At the PBEsol+DMFT level, the (110) surface of Ti3Fe2Pd (P4/mmm) (6.1 Å film) shows a largest long-lived d-shell local moment in the paramagnetic state of 0.235 μB, a max. d-shell μ_inst of 1.788 μB and a m*/m_band of 1.286. At the PBEsol+DMFT level, a tetragonal Sc2MoGa5(100) slab (I4mm, no. 107) (12.3 Å thick layer) shows a largest long-lived d-shell local moment in the paramagnetic state of 0.305 μB, a max. d-shell μ_inst of 1.827 μB and a m*/m_band of 1.077. At the PBEsol+DMFT level, the (001) surface of wolframite-type NiMoO4 (P2/c) (7.3 Å film) (remark: not the ground state) shows a largest long-lived d-shell local moment in the paramagnetic state of 1.824 μB and a max. d-shell μ_inst of 1.880 μB. At the PBEsol+DMFT level, S incorporated on the O sublattice (S_O) (site 1 of 2) in tetragonal Ba2CaRuO6 (I4/m, no. 87) (with 8.33% sulfur) (remark: not the ground state) shows a largest long-lived d-shell local moment in the paramagnetic state of 1.942 μB and a max. d-shell μ_inst of 2.373 μB. According to PBEsol+DMFT, Sc incorporated on the Pt sublattice (Sc_Pt) in half-Heusler TiPtGe (F-43m, no. 216) (1 of 8 replaced) has a largest long-lived d-shell local moment in the paramagnetic state of 0.476 μB and a max. d-shell μ_inst of 1.616 μB. According to PBEsol+DMFT, the neutral O vacancy (Vac_O) (site 2 of 4) in monoclinic ZrVSi2O7 (C2, no. 5) (33-atom host supercell) has a largest long-lived d-shell local moment in the paramagnetic state of 2.941 μB and a max. d-shell μ_inst of 3.013 μB. According to PBEsol+DMFT, a cubic VRuIrGa(110) slab (F-43m, no. 216) (6.4 Å thick layer) has a largest long-lived d-shell local moment in the paramagnetic state of 0.318 μB, a max. d-shell μ_inst of 1.862 μB and a m*/m_band of 1.196. According to PBEsol+DMFT, L21 HfNi2Al has a largest long-lived d-shell local moment in the paramagnetic state of 0.089 μB, a max. d-shell μ_inst of 1.013 μB and a m*/m_band of 1.232. According to PBEsol+DMFT, Nb incorporated on the Ta sublattice (Nb_Ta) in hexagonal TaWS2Te2 (P-6m2, no. 187) (with 11.1% niobium) has a largest long-lived d-shell local moment in the paramagnetic state of 0.197 μB and a max. d-shell μ_inst of 1.702 μB. According to PBEsol+DMFT, the neutral Ir vacancy (V_Ir) (next to 4 Co and 8 Ir) in orthorhombic Ir3Co (Pmmm, no. 47) (32-atom host supercell) has a largest long-lived d-shell local moment in the paramagnetic state of 0.593 μB and a max. d-shell μ_inst of 1.615 μB. According to PBEsol+DMFT, layered LiMoO2 (R-3m, no. 166) has a largest long-lived d-shell local moment in the paramagnetic state of 0.139 μB and a max. d-shell μ_inst of 1.623 μB. At the PBEsol+DMFT level, a hexagonal Sr2NiCuP2(11-20) slab (P-6m2, no. 187) (4.0 Å thick layer) shows a largest long-lived d-shell local moment in the paramagnetic state of 0.339 μB, a max. d-shell μ_inst of 0.957 μB and a m*/m_band of 1.771.